DFT results

CoCp2 adsorbed on amorphous Si3N4 with 4.3 NH2 and 4.3 NH per nm², molecular adsorption, coverage 0.86 nm⁻² by r²SCAN+rVV10 (remark: one small patch, and a learned potential made the glass; the surface is metastable, as it has a lower form) → d_min(Co_ads···H_surf), nonbonded 2.99 Å, largest Co-C bond length change upon adsorption 0.078 Å, largest change in C-C bond length on adsorption -0.037 Å
CoCp2 adsorbed on α-cristobalite SiO2(101) with 4.9 single silanols per nm², molecular adsorption, coverage 0.61 nm⁻² by r²SCAN+rVV10 → d_min(Co_ads···H_surf), nonbonded 2.72 Å, largest Co-C bond length change upon adsorption 0.090 Å, largest change in C-C bond length on adsorption -0.038 Å